{"formula": "Co4Ir3", "sg": "R3m", "case": "uniaxial strain ε = +1% along [1-100]", "xc": "DFT-PBEsol", "lattice constant a [Å]": 2.639, "lattice constant c [Å]": 43.21, "density [g/cm³]": 15.62, "mean distance to the nearest neighbour [Å]": 2.510, "shortest distance from Co to its first shell of neighbours [Å]": 2.435, "longest distance from Co to its first shell of neighbours [Å]": 2.639}
{"formula": "Ag3As2CsRb2", "sg": "R-3m", "case": "-3% equibiaxial strain in (0001)", "xc": "DFT-HSE06", "lattice constant a [Å]": 6.139, "lattice constant c [Å]": 22.54, "density [g/cm³]": 5.264, "mean distance to the nearest neighbour [Å]": 2.974, "shortest distance from As to its first shell of neighbours [Å]": 2.554, "longest distance from As to its first shell of neighbours [Å]": 2.554}